Simulation summary

## hydroxylated α-quartz SiO$_{2}$(0001) (9.7 geminal OH/nm²), C atom (in C12H31N4W; bonded to 3 H and N; C-N 1.47 Å; one of 2 alike) of reacted W(NtBu)2(NMe2)2 (turned into C12H31N4W (with H from the slab, on O)), θ = 0.70 nm⁻²
r2SCAN ΔSCF on r2SCAN+rVV10 geometries results
remark: not checked against measurements; other products may be lower
core-level C 1s binding-energy shift (relative to C bonded to 3 H and N in gaseous W(NtBu)2(NMe2)2): 0.29 eV
initial-state part of the C 1s shift (relative to C bonded to 3 H and N in gaseous W(NtBu)2(NMe2)2): 0.84 eV
final-state (screening) part of the C 1s shift (relative to C bonded to 3 H and N in gaseous W(NtBu)2(NMe2)2): -0.55 eV

## Ru(0001) (clean surface), C atom (bonded to H and 2 C, and to Ru of the surface) of intact adsorbed hexafluoroacetylacetone (enol), θ = 0.99 nm⁻²
r2SCAN ΔSCF on r2SCAN+rVV10 geometries results
remark: not checked against measurements
core-level C 1s binding-energy shift (relative to C bonded to H and 2 C in gaseous Hhfac, after adding the adsorbate-free surface's work function): -2.40 eV
initial-state part of the C 1s shift (relative to C bonded to H and 2 C in gaseous Hhfac, after adding the adsorbate-free surface's work function): 0.69 eV
final-state (screening) part of the C 1s shift (relative to C bonded to H and 2 C in gaseous Hhfac, after adding the adsorbate-free surface's work function): -3.09 eV